Crystal & Space group & experiment & Functional & Result \\
\hline
BaSc$_{11}$Zr$_4$N$_{16}$ & I4/mmm, No. 139 & - & r2SCAN & density 5.23 g/cm³; cohesive energy 6.49 eV/atom; states at Fermi level 0.123 per eV per atom \\
Sr$_6$MgFe$_2$WO$_{14}$ & C2, No. 5 & - & r²SCAN+U & density 5.74 g/cm³; energy above competing phases 8 meV/atom \\
K3Zn2As2 & R-3m & - & rev-vdW-DF2 & density 2.97 g/cm³; energy above competing phases 55 meV/atom; states at Fermi level 0.16 per eV per atom \\
Ba6WH6O6 & R-3 & - & r²SCAN+rVV10 & density 5.19 g/cm³; energy above competing phases 117 meV/atom; cohesive energy 4.55 eV/atom \\
Tc$_6$Ni$_3$Pd$_5$ & P$\bar{6}$, No. 174 & - & r2SCAN & density 11.27 g/cm³; energy above competing phases 48 meV/atom; cohesive energy 5.18 eV/atom; states at Fermi level 0.61 per eV per atom \\
NaCu$_3$Ti$_4$O$_{12}$ & P$\bar{1}$, No. 2 & - & r2SCAN & density 4.78 g/cm³; energy above competing phases 79 meV/atom; cohesive energy 5.59 eV/atom; states at Fermi level 0.29 per eV per atom \\
Ni4P3 & P4/mmm & - & r2SCAN & density 5.63 g/cm³; cohesive energy 4.57 eV/atom; states at Fermi level 0.631 per eV per atom \\
Na3CuNb4O12 & P-1 & - & r2SCAN & density 4.58 g/cm³; energy above competing phases 29 meV/atom; cohesive energy 5.92 eV/atom \\
β-MnO$_2$ & P4$_2$/mnm, No. 136 & density 5.203 g/cm³ (pyrolusite, from unit cell) & r²SCAN+U & density 5.21 g/cm³; energy above competing phases -71 meV/atom \\
Sr$_{16}$Mn$_8$O$_{29}$ & P1, No. 1 & - & r²SCAN+U & density 5.23 g/cm³; energy above competing phases -5 meV/atom \\
ZnGeN$_2$ & Pca2$_1$, No. 29 & - & r2SCAN & density 6.08 g/cm³; energy above competing phases -225 meV/atom; cohesive energy 4.07 eV/atom \\
ScMg$_3$ & Pm$\bar{3}$m, No. 221 & - & r2SCAN & density 2.15 g/cm³; energy above competing phases -3 meV/atom; cohesive energy 2.32 eV/atom; states at Fermi level 0.82 per eV per atom \\
Ca$_3$InTe$_4$ & P4/nmm, No. 129 & - & r2SCAN & density 4.82 g/cm³; energy above competing phases 41 meV/atom; cohesive energy 3.74 eV/atom; states at Fermi level 0.10 per eV per atom \\
ThTe$_2$ & P$\bar{3}$m1, No. 164 & - & r²SCAN+D4 & density 6.63 g/cm³; energy above competing phases 56 meV/atom \\
Mo5Ge3 & I4/mcm & - & r2SCAN & density 9.64 g/cm³; energy above competing phases 47 meV/atom; cohesive energy 5.08 eV/atom; states at Fermi level 0.53 per eV per atom \\
PtSi15O32 & C2/m & - & PBEsol & density 4.85 g/cm³; energy above competing phases 86 meV/atom \\